First-principles data

GaBi (P4/nmm, tetragonal) by r²SCAN+rVV10 => elastic stiffness constant C11 64.6 GPa, elastic stiffness constant C12 26.8 GPa, elastic stiffness constant C13 27.3 GPa, elastic stiffness constant C33 27.6 GPa, elastic stiffness constant C44 10.0 GPa, elastic stiffness constant C66 10.8 GPa
Y2AsSe (I4_1/amd, tetragonal) by DFT (r2SCAN) => elastic stiffness constant C11 204 GPa, elastic stiffness constant C12 24.4 GPa, elastic stiffness constant C13 24.6 GPa, elastic stiffness constant C33 186 GPa, elastic stiffness constant C44 38.0 GPa, elastic stiffness constant C66 39.9 GPa
Ca2Pt2Al (C2/c) by DFT (r2SCAN) => elastic stiffness constant C44 31.4 GPa, elastic stiffness constant C55 42.9 GPa, elastic stiffness constant C66 48.3 GPa, elastic stiffness constant C15 -13.4 GPa, elastic stiffness constant C25 2.5 GPa, elastic stiffness constant C35 -11.7 GPa
Gd2OS2 (P2_1/c, monoclinic) by DFT (r2SCAN) => elastic stiffness constant C11 144 GPa, elastic stiffness constant C12 68.4 GPa, elastic stiffness constant C13 52.4 GPa, elastic stiffness constant C22 153 GPa, elastic stiffness constant C23 76.2 GPa, elastic stiffness constant C33 153 GPa